AuCuSn2 [Imm2, #44], +2% biaxial strain in the (010) plane by DFT-PBEsol → density of states N(E) averaged over approximately E_F ± 0.4 eV 0.363 states/eV per atom, total energy per atom referenced to zero strain 7.744 meV per atom, mean in-plane stress σ_∥ (positive = tensile) 2.966 GPa